{"compound": "surface reaction HCOOH* → CHOH* + O* over Mo(110) in the presence of 2.3 adsorbed acac groups per nm²", "system": "1.75 nm² cell, acac: acetylacetonate", "method": "harmonic transition-state theory on rev-vdW-DF2", "remark": "this method missed its lab check on clean surfaces' barriers; the layer has a lower arrangement that the search missed; any barrier to entering the layer is left out", "log10 γ (reaction probability per gas-phase collision with the surface, no blocking by the layer, 300 °C)": 0.0}